DFT results

Compound; Symmetry; Case; Functional; Remark; Result
NbNO; I4₁md, #109; -; DFT-PBEsol; -; "aggregate shear-wave velocity VS 3.446 km/s; Debye temperature from elastic constants 490.9 K"
TiCsSeS₂(100) surface; P-1, #2; thickness t = 10.8 Å; DFT-PBEsol; -; γ_surf 0.32 J m⁻²
HfZrTiTe6; Cm; -; TASK; -; near-Fermi-level density of states (DOS, window half-width ≈ 0.2 eV) 0.219 states/eV per atom
3C-silicon carbide; -; copper-on-silicon substitution, substitution level 1/27; TASK; doubtful; "total spin magnetic moment of the cell 1.075 μ_B; largest on-site spin moment 0.250 μ_B"